V2Ga5 in #127; r2SCAN; density: 6.92 g/cm³; energy above competing phases: -85 meV/atom; cohesive energy: 3.67 eV/atom; states at Fermi level: 0.19 per eV per atom
CaAl2Si2-type BaMg2As2 in #164; r2SCAN; density: 4.10 g/cm³; energy above competing phases: -120 meV/atom
CrSi17N24 in #6; r2SCAN; density: 3.26 g/cm³; energy above competing phases: 38 meV/atom; cohesive energy: 5.92 eV/atom
AuCu3-type ScGa3; r2SCAN; density: 6.24 g/cm³; cohesive energy: 3.65 eV/atom; states at Fermi level: 0.435 per eV per atom
TaWS4 in Pmmn; r²SCAN+rVV10; density: 7.31 g/cm³; energy above competing phases: 13 meV/atom; cohesive energy: 5.89 eV/atom; states at Fermi level: 0.34 per eV per atom
Sr7CdSn8F48 in #225; r²SCAN0; density: 3.30 g/cm³; energy above competing phases: 11 meV/atom
VFe in #227; r2SCAN; density: 7.23 g/cm³; energy above competing phases: 36 meV/atom; cohesive energy: 4.74 eV/atom; states at Fermi level: 0.32 per eV per atom
KMnAs in #129; r²SCAN+rVV10; density: 3.86 g/cm³; cohesive energy: 3.17 eV/atom